Calculated properties

- WTa$_{2}$B$_{2}$(100) slab (P4/mbm, tetragonal), 12.1 Å slab: DFT (r2SCAN) nearest-neighbor distance averaged over all atoms 2.181 angstrom, vertical distance between the film's topmost and bottommost nuclei 10.97 angstrom, smallest interatomic separation 1.806 angstrom
- LaPdCuGa (R3m), (11-20) surface, 8.7 Å film: AM05 (remark: doubtful: it includes the strain energy of another functional's geometry) surface energy γ 1.31 J/m²